Calculated properties

Formula	System	Functional	Remark	Core-level Zn 2p3/2 binding-energy shift (relative to the substrate's own line) [eV]
hydroxylated wurtzite ZnO(0001), with 5.6 bridging OH per nm²	surface Zn atom (bonded to 3 O, and to Cl of the adsorbate; 1.3 Å below the adsorbate-free surface's top heavy atom) beside reacted Si2Cl6 (split into Cl5Si2 (on O) and Cl (on Zn)), coverage 0.92 per nm²	HSE06 ΔSCF on r2SCAN+rVV10 geometries	its lab check passed, but had no case like this; the slab has an unscreened polarization field; the slab's own field lowers the top's lines by roughly 0.2 eV against the substrate's; other products may be lower	0.39